Computed values

[r2SCAN+rVV10] orthorhombic NbLiCs₂Se₄ in Fddd, No. 70: mean net atomic charge of Cs from Bader analysis = 0.81 e, mean net atomic charge of Li from Bader analysis = 0.87 e, mean net atomic charge of Nb from Bader analysis = 1.67 e, mean net atomic charge of Se from Bader analysis = -1.04 e
[r²SCAN] tetragonal In₆NiCa in P4/mmm, No. 123: bulk modulus B_0 = 56 GPa